Task: estimate the HSE06 on r2SCAN+rVV10 geometries result for a free-standing (101) film of 8 cation layers cut from polar orthorhombic (Pca21) HfO2 (polar axis c, at -3% biaxial strain, bare, faces named by its polarization as cut) (remark: not checked against measurements).
Answer: E_bulk(parent crystal, same strain) − E_bulk(monoclinic P21/c, unstrained) 160.3 meV per cation

Q: What does r2SCAN+rVV10 give for a freestanding Hf₀.₅Zr₀.₅O₂ membrane with (101) faces and 8 cation layers, derived from the polar oIII polymorph (Pca2_1) (clean slab, biaxial strain of +1.5%, polar axis along c, alternating Hf/Zr layers) (remark: not checked against measurements)?
A: The E_bulk(parent crystal, same strain) − E_bulk(monoclinic P21/c, unstrained) is 55.9 meV per cation.

Task: estimate the LDA on r2SCAN+rVV10 geometries result for a freestanding ZrO₂ membrane with (001) faces and 6 cation layers, derived from the polar oIII polymorph (Pca2_1) (polarization axis c, -1.5% applied biaxial strain, adsorbate-free, faces identified by their as-cleaved polarity) (remark: not checked against measurements).
Answer: E_bulk(parent crystal, same strain) − E_bulk(monoclinic P21/c, unstrained) 34.1 meV per cation